{"formula": "triclinic AgSnCl3", "sg": "P1, #1", "xc": "WC", "direction-averaged hole mass m_h (harmonic mean) [m₀]": 1.246}
{"formula": "antifluorite Mg2C", "xc": "HSE06", "computed minimum direct band gap [eV]": 2.357, "direction-averaged hole mass m_h (harmonic mean) [m₀]": 0.375}
{"formula": "monoclinic MgCd2Te3", "sg": "Cc, #9", "case": "-0.5% strain applied along the [010] axis", "xc": "MN12-SX", "computed minimum direct band gap [eV]": 2.078}
{"formula": "hexagonal Ba6AlSbP", "sg": "P-6, #174", "xc": "PBEsol", "heat of formation [eV atom⁻¹]": -0.60}
{"formula": "tetragonal CuAl3P2S2", "sg": "P-4m2, #115", "xc": "MACE-MPA-0 (machine-learned potential)", "Hill-averaged shear modulus G_H [GPa]": 33.74, "E_VRH [GPa]": 89.19, "elastic stiffness coefficient c11 [GPa]": 147.9, "elastic stiffness coefficient c12 [GPa]": 38.62, "elastic stiffness coefficient c13 [GPa]": 68.55, "elastic stiffness coefficient c33 [GPa]": 105.5}
{"formula": "triclinic BeAg2GeTe3S", "sg": "P1, #1", "xc": "PBEsol", "threshold energy for strong absorption (10 per micrometer) [eV]": 1.196, "spectral reflectance at 589 nm [%]": 28.86, "refractive index n (λ = 589 nm)": 2.998, "589 nm extinction coefficient": 0.934, "refractive index n (λ = 193 nm)": 1.572, "193 nm extinction coefficient": 2.010}
{"formula": "monoclinic BaSn2O5", "sg": "C2/m, #12", "xc": "HSE06", "computed minimum direct band gap [eV]": 3.292}
{"formula": "monoclinic Zn6SSe2Te3", "sg": "Pm, #6", "case": "+3% biaxial strain in (001), no Poisson relaxation", "xc": "PBEsol", "computed minimum direct band gap [eV]": 0.772}
{"formula": "Ag2CdSnTe4", "sg": "I-42m", "case": "+1% uniaxial strain along [001]", "xc": "PBEsol", "E_strain [meV per atom]": 0.223, "axial stress under uniaxial loading (tensile positive) [GPa]": 0.231}
{"formula": "orthorhombic AuAl", "sg": "Cmcm, #63", "xc": "LDA", "D(E) averaged from about 0.2 eV below to about 0.2 eV above E_F [states/eV per atom]": 0.261, "average Fermi velocity [10⁵ m/s]": 11.09}
{"formula": "V3FeCo4", "sg": "I4/mmm", "case": "at 5 GPa", "xc": "PBEsol", "remark": "doubtful", "net magnetic moment μ [μ_B/atom]": 0.00}
{"formula": "orthorhombic MnPt2Al", "sg": "Cmmm, #65", "case": "biaxially strained by +3% in the (010) plane", "xc": "HSE06", "remark": "not the ground state", "D(E) averaged from about 0.2 eV below to about 0.2 eV above E_F [states/eV per atom]": 0.255, "spin polarization ratio near the Fermi energy [%]": 16.27, "largest atomic spin magnetic moment [Bohr magnetons]": 4.343}
{"formula": "monoclinic Ba3Sr3Ir3Al2Ga", "sg": "Cm, #8", "xc": "HSE06", "volume [Å^3/atom]": 35.1}
{"formula": "Fe5PtPd3Ni", "sg": "P4mm", "xc": "SevenNet-l3i5 (machine-learned potential)", "remark": "without LO-TO splitting", "maximum zone-center phonon frequency (no LO-TO splitting) [1/cm]": 334}
{"formula": "211 MAX phase Nb2AlC", "xc": "r2SCAN", "D(E) averaged from about 0.2 eV below to about 0.2 eV above E_F [states/eV per atom]": 0.369}
{"formula": "hexagonal Ti6Ge2Ta", "sg": "P-62m, #189", "xc": "SCAN", "computed electronic band gap [eV]": 0.00}